| crystal | space group | functional | mass density [g/cm^3] | E_compound − E_competing phases [meV/atom] | cohesive energy of the solid [eV atom⁻¹] | DOS at E_F [per eV per atom] |
|---|---|---|---|---|---|---|
| ZnPt6Ta | P4/mmm | r2SCAN | 19.36 | -39 | 6.08 | 0.49 |